When La-doped wurtzite GaN with La on 33.3% of cation sites ((0001) film at +2% biaxial strain, one quasi-random Ga32La16N48 cell) is calculated with r²SCAN (remark: not checked against measurements; functionals disagree widely), the thickness-extensional coupling factor squared, k_t² is 2.8 %.